Simulation summary

Measurements on HgS (F-43m) find a C44 of 26.4 GPa (β, 300 K). Measurements on HgS (cinnabar, P3121) find a transverse speed of sound of 1.27 km/s. Measurements on HgS (phase not stated) find a Debye temperature of 152 K (calorimetric, extrapolated to 0 K). β-HgS [F-43m] was studied in DFT-LDA, where its shear modulus (Hill average) equals 10.95 GPa, its Young's modulus (Hill average) equals 31.23 GPa, its elastic constant C44 equals 17.41 GPa, its transverse speed of sound in a polycrystal equals 1.187 km/s and its elastic Debye temperature equals 137.6 K. TaWTiN3 [P-6] was studied in MACE-MPA-0 (machine-learned potential), where its shear modulus (Hill average) equals 65.01 GPa, its Young's modulus (Hill average) equals 181.5 GPa, its elastic constant C11 equals 346.0 GPa, its elastic constant C12 equals 287.0 GPa, its elastic constant C13 equals 208.1 GPa and its elastic constant C33 equals 534.9 GPa.